## MoNi3 (Pmmn), (100) surface, 8.3 Å film
DFT (PBE) results
density of states within about 0.2 eV of the Fermi level: 0.865 states/eV per atom

## TiSi (Cmmm), (100) surface, 9.0 Å film
DFT-LDA results
remark: doubtful
density of states within about 0.2 eV of the Fermi level: 0.779 states/eV per atom

## (110) Heusler TiNi2Al surface, 6.3-Å-thick slab
r2SCAN meta-GGA results
density of states within about 0.2 eV of the Fermi level: 0.558 states/eV per atom

## Nb2AsP (Imm2, #44)
DFT (PBE) results
remark: doubtful
density of states within about 0.2 eV of the Fermi level: 0.175 states/eV per atom
mean Fermi velocity: 3.098 10⁵ m/s